Relaxed structures from a DFT study of Ni(CO)4 adsorbed on Ni-terminated δ-Ni2Si(100) (axes b < a < c) precovered with 13.4 Si per nm²

They can include metastable forms and reference structures, such as a clean host or a free molecule. Learned potentials proposed many of the starting structures, and made any amorphous part.

A slab (C4Ni49O4Si38), relaxed in rev-vdW-DF2 with the first 32 atoms held:
95
Lattice="10.2355 0 0 -0.551 10.2207 0 0 0 25" pbc="T T F"
Ni 0.311 1.679 6
Ni 7.85 4.234 6
Ni 5.154 6.789 6
Ni 2.457 9.344 6
Ni 4.737 0.949 6.646
Ni 2.041 3.504 6.646
Ni 9.58 6.059 6.646
Ni 6.883 8.614 6.646
Si 9.008 0.055 6.872
Si 6.311 2.61 6.872
Si 3.615 5.165 6.872
Si 0.918 7.72 6.872
Si 2.542 1.332 7.232
Si -0.155 3.887 7.232
Si 7.384 6.443 7.232
Si 4.687 8.998 7.232
Ni 8.507 2.226 7.459
Ni 5.81 4.782 7.459
Ni 3.114 7.337 7.459
Ni 0.417 9.892 7.459
Ni 6.777 0.401 8.104
Ni 4.081 2.956 8.104
Ni 1.384 5.511 8.104
Ni 8.923 8.067 8.104
Ni 0.762 2.154 8.508
Ni 8.3 4.709 8.508
Ni 5.604 7.264 8.508
Ni 2.907 9.819 8.508
Ni 9.268 0.329 9.154
Ni 6.571 2.884 9.154
Ni 3.874 5.439 9.154
Ni 1.178 7.994 9.154
Si 5.001 1.227 9.307
Si 2.306 3.78 9.324
Si 9.838 6.332 9.278
Si 7.143 8.889 9.289
Si 8.77 2.502 9.718
Si 6.082 5.05 9.674
Si 0.676 10.188 9.678
Si 3.37 7.609 9.752
Ni 2.812 1.617 9.928
Ni 0.099 4.149 9.921
Ni 7.646 6.715 9.916
Ni 4.943 9.274 9.922
Ni 7.266 0.907 10.627
Ni 1.822 5.976 10.574
Ni 9.416 8.604 10.644
Ni 4.602 3.477 10.698
Ni 0.239 1.578 11.144
Ni 7.746 4.167 11.099
Ni 5.15 6.643 11.082
Ni 2.334 9.348 11.081
Ni 9.53 6.065 11.536
Ni 6.843 8.57 11.536
Ni 4.729 0.934 11.58
Ni 2.047 3.437 11.608
Si 6.278 2.547 12.028
Si 3.553 5.092 11.976
Si 0.83 7.677 11.988
Si 8.403 10.203 12.003
Si 2.501 1.242 12.152
Si -0.19 3.883 12.168
Si 7.323 6.372 12.156
Si 4.652 8.954 12.176
Ni 3.086 7.328 12.332
Ni 8.505 2.274 12.665
Ni 5.761 4.762 12.804
Ni 0.437 9.845 12.826
Ni 1.337 5.476 13.016
Ni 6.758 0.365 13.059
Ni 8.745 8.027 13.175
Ni 3.958 2.724 13.297
Si 0.249 1.642 13.696
Si 7.832 4.251 13.815
Si 4.893 6.642 13.808
Si 2.367 9.082 13.855
Si 9.479 6.001 14.02
Si 6.592 8.359 13.997
Si 4.623 0.623 14.084
Si 1.879 3.413 14.097
Si 2.655 6.842 14.655
Si 8.274 1.125 14.79
Si 5.45 3.504 14.783
Si 9.55 9.463 14.89
C 7.194 3.386 15.389
Si 1.064 5.264 15.457
Si 5.883 10.032 15.512
O 8.077 2.444 15.884
Ni 6.133 4.417 16.855
C 7.126 5.936 16.973
O 7.763 6.884 17.085
C 4.446 4.807 17.302
O 3.393 5.009 17.719
C 6.617 3.21 18.134
O 6.916 2.448 18.934

A slab (C4Ni49O4Si38), relaxed in rev-vdW-DF2 with the first 32 atoms held:
95
Lattice="10.2355 0 0 -0.551 10.2207 0 0 0 25" pbc="T T F"
Ni 0.311 1.679 6
Ni 7.85 4.234 6
Ni 5.154 6.789 6
Ni 2.457 9.344 6
Ni 4.737 0.949 6.646
Ni 2.041 3.504 6.646
Ni 9.58 6.059 6.646
Ni 6.883 8.614 6.646
Si 9.008 0.055 6.872
Si 6.311 2.61 6.872
Si 3.615 5.165 6.872
Si 0.918 7.72 6.872
Si 2.542 1.332 7.232
Si -0.155 3.887 7.232
Si 7.384 6.443 7.232
Si 4.687 8.998 7.232
Ni 8.507 2.226 7.459
Ni 5.81 4.782 7.459
Ni 3.114 7.337 7.459
Ni 0.417 9.892 7.459
Ni 6.777 0.401 8.104
Ni 4.081 2.956 8.104
Ni 1.384 5.511 8.104
Ni 8.923 8.067 8.104
Ni 0.762 2.154 8.508
Ni 8.3 4.709 8.508
Ni 5.604 7.264 8.508
Ni 2.907 9.819 8.508
Ni 9.268 0.329 9.154
Ni 6.571 2.884 9.154
Ni 3.874 5.439 9.154
Ni 1.178 7.994 9.154
Si 5.008 1.222 9.306
Si 2.3 3.794 9.29
Si 9.852 6.343 9.317
Si 7.139 8.901 9.296
Si 8.771 2.517 9.675
Si 6.065 5.063 9.714
Si 3.386 7.605 9.677
Si 0.672 10.154 9.751
Ni 2.806 1.612 9.868
Ni 0.104 4.173 9.931
Ni 7.641 6.722 9.89
Ni 4.935 9.268 9.937
Ni 7.294 0.897 10.63
Ni 9.373 8.555 10.633
Ni 4.546 3.489 10.656
Ni 1.906 6.04 10.676
Ni 0.15 1.611 11.108
Ni 7.753 4.099 11.149
Ni 5.007 6.674 11.146
Ni 2.412 9.161 11.123
Ni 2.003 3.428 11.53
Ni 4.621 0.901 11.557
Ni 9.483 6.022 11.571
Ni 6.823 8.591 11.557
Si 6.225 2.498 11.918
Si 0.843 7.595 12.041
Si 2.415 1.231 12.072
Si 3.516 5.071 12.105
Si 7.275 6.416 12.104
Si 8.356 10.198 12.077
Si 10.018 3.796 12.158
Si 4.596 8.909 12.19
Ni 0.384 9.823 12.487
Ni 5.782 4.753 12.705
Ni 8.495 2.174 12.856
Ni 3.092 7.309 12.898
Ni 1.271 5.365 13.034
Ni 6.596 0.359 13.053
Ni 3.86 2.792 13.15
Ni 8.816 7.985 13.198
Si 7.824 4.247 13.646
Si 0.19 1.395 13.86
Si 5.144 6.67 13.912
Si 2.17 9.146 13.914
Si 4.447 0.699 14.048
Si 1.783 3.259 14.044
Si 6.732 8.496 14.028
Si 9.459 5.96 14.079
Si 5.378 3.535 14.641
Si 7.186 1.975 14.747
Si -0.17 9.312 14.77
Si 2.698 6.389 15.028
C 4.423 5.829 15.443
Si 0.894 4.988 15.507
Si 5.756 10.167 15.506
O 4.941 4.591 15.88
Ni 3.961 7.109 17
C 3.092 8.663 17.237
C 5.732 7.253 17.342
O 6.869 7.2 17.503
O 2.519 9.634 17.468
C 3.249 5.899 18.168
O 2.826 5.145 18.92

A slab (C4Ni49O4Si38), relaxed in rev-vdW-DF2 with the first 32 atoms held:
95
Lattice="10.2355 0 0 -0.551 10.2207 0 0 0 25" pbc="T T F"
Ni 0.311 1.679 6
Ni 7.85 4.234 6
Ni 5.154 6.789 6
Ni 2.457 9.344 6
Ni 4.737 0.949 6.646
Ni 2.041 3.504 6.646
Ni 9.58 6.059 6.646
Ni 6.883 8.614 6.646
Si 9.008 0.055 6.872
Si 6.311 2.61 6.872
Si 3.615 5.165 6.872
Si 0.918 7.72 6.872
Si 2.542 1.332 7.232
Si -0.155 3.887 7.232
Si 7.384 6.443 7.232
Si 4.687 8.998 7.232
Ni 8.507 2.226 7.459
Ni 5.81 4.782 7.459
Ni 3.114 7.337 7.459
Ni 0.417 9.892 7.459
Ni 6.777 0.401 8.104
Ni 4.081 2.956 8.104
Ni 1.384 5.511 8.104
Ni 8.923 8.067 8.104
Ni 0.762 2.154 8.508
Ni 8.3 4.709 8.508
Ni 5.604 7.264 8.508
Ni 2.907 9.819 8.508
Ni 9.268 0.329 9.154
Ni 6.571 2.884 9.154
Ni 3.874 5.439 9.154
Ni 1.178 7.994 9.154
Si 5.001 1.227 9.307
Si 2.306 3.78 9.323
Si 9.838 6.332 9.278
Si 7.143 8.889 9.289
Si 8.77 2.502 9.718
Si 6.082 5.05 9.674
Si 0.676 10.188 9.678
Si 3.37 7.61 9.752
Ni 2.812 1.617 9.928
Ni 0.099 4.149 9.921
Ni 7.646 6.715 9.915
Ni 4.943 9.274 9.922
Ni 7.266 0.908 10.628
Ni 1.821 5.976 10.573
Ni 9.417 8.605 10.644
Ni 4.603 3.476 10.698
Ni 0.239 1.578 11.145
Ni 7.746 4.166 11.099
Ni 5.151 6.645 11.081
Ni 2.334 9.349 11.082
Ni 9.531 6.065 11.536
Ni 6.843 8.571 11.537
Ni 4.729 0.934 11.58
Ni 2.048 3.437 11.607
Si 6.277 2.548 12.031
Si 3.553 5.092 11.974
Si 0.83 7.677 11.989
Si 8.403 10.203 12.004
Si 2.502 1.242 12.153
Si -0.19 3.883 12.168
Si 7.324 6.373 12.156
Si 4.653 8.955 12.177
Ni 3.086 7.329 12.33
Ni 8.505 2.274 12.666
Ni 5.761 4.763 12.801
Ni 0.437 9.846 12.827
Ni 1.338 5.475 13.015
Ni 6.758 0.365 13.061
Ni 8.746 8.027 13.176
Ni 3.959 2.724 13.297
Si 0.248 1.643 13.698
Si 7.831 4.253 13.814
Si 4.894 6.643 13.807
Si 2.368 9.083 13.854
Si 9.481 6 14.019
Si 6.594 8.358 13.998
Si 4.624 0.623 14.085
Si 1.88 3.413 14.097
Si 2.655 6.842 14.651
Si 8.273 1.128 14.792
Si 5.445 3.514 14.785
Si 9.55 9.463 14.891
C 7.19 3.39 15.387
Si 1.066 5.264 15.456
Si 5.884 10.031 15.513
O 8.07 2.447 15.885
Ni 6.136 4.428 16.855
C 7.173 5.916 16.985
O 7.832 6.849 17.099
C 4.467 4.887 17.305
O 3.428 5.14 17.727
C 6.571 3.192 18.126
O 6.837 2.414 18.921

A slab (C4Ni49O4Si38), relaxed in rev-vdW-DF2 with the first 32 atoms held:
95
Lattice="10.2355 0 0 -0.551 10.2207 0 0 0 25" pbc="T T F"
Ni 0.311 1.679 6
Ni 7.85 4.234 6
Ni 5.154 6.789 6
Ni 2.457 9.344 6
Ni 4.737 0.949 6.646
Ni 2.041 3.504 6.646
Ni 9.58 6.059 6.646
Ni 6.883 8.614 6.646
Si 9.008 0.055 6.872
Si 6.311 2.61 6.872
Si 3.615 5.165 6.872
Si 0.918 7.72 6.872
Si 2.542 1.332 7.232
Si -0.155 3.887 7.232
Si 7.384 6.443 7.232
Si 4.687 8.998 7.232
Ni 8.507 2.226 7.459
Ni 5.81 4.782 7.459
Ni 3.114 7.337 7.459
Ni 0.417 9.892 7.459
Ni 6.777 0.401 8.104
Ni 4.081 2.956 8.104
Ni 1.384 5.511 8.104
Ni 8.923 8.067 8.104
Ni 0.762 2.154 8.508
Ni 8.3 4.709 8.508
Ni 5.604 7.264 8.508
Ni 2.907 9.819 8.508
Ni 9.268 0.329 9.154
Ni 6.571 2.884 9.154
Ni 3.874 5.439 9.154
Ni 1.178 7.994 9.154
Si 5.001 1.227 9.307
Si 2.306 3.78 9.323
Si 9.838 6.332 9.278
Si 7.143 8.889 9.29
Si 8.77 2.501 9.718
Si 6.082 5.05 9.674
Si 0.675 10.188 9.678
Si 3.37 7.61 9.752
Ni 2.812 1.617 9.928
Ni 0.099 4.149 9.92
Ni 7.646 6.715 9.915
Ni 4.943 9.274 9.923
Ni 7.266 0.908 10.629
Ni 1.82 5.976 10.573
Ni 9.417 8.605 10.644
Ni 4.603 3.475 10.697
Ni 0.238 1.578 11.146
Ni 7.746 4.166 11.099
Ni 5.151 6.646 11.08
Ni 2.334 9.35 11.082
Ni 9.531 6.064 11.536
Ni 6.844 8.571 11.537
Ni 4.729 0.933 11.581
Ni 2.048 3.436 11.607
Si 6.277 2.547 12.032
Si 3.553 5.093 11.971
Si 0.829 7.677 11.989
Si 8.403 10.203 12.005
Si 2.501 1.242 12.152
Si -0.19 3.882 12.167
Si 7.324 6.373 12.156
Si 4.653 8.955 12.177
Ni 3.086 7.329 12.328
Ni 8.505 2.274 12.668
Ni 5.76 4.763 12.799
Ni 0.436 9.846 12.828
Ni 1.338 5.474 13.014
Ni 6.758 0.364 13.062
Ni 8.747 8.026 13.176
Ni 3.959 2.723 13.296
Si 0.248 1.642 13.7
Si 7.83 4.253 13.813
Si 4.893 6.642 13.806
Si 2.369 9.084 13.852
Si 9.482 5.999 14.019
Si 6.594 8.357 13.999
Si 4.625 0.623 14.086
Si 1.88 3.413 14.096
Si 2.654 6.842 14.648
Si 8.271 1.13 14.793
Si 5.44 3.52 14.786
Si 9.55 9.463 14.892
C 7.185 3.391 15.385
Si 1.068 5.264 15.456
Si 5.885 10.029 15.514
O 8.063 2.448 15.887
Ni 6.132 4.429 16.855
C 7.21 5.884 17.005
O 7.892 6.801 17.122
C 4.481 4.95 17.305
O 3.454 5.248 17.728
C 6.512 3.159 18.112
O 6.742 2.361 18.899
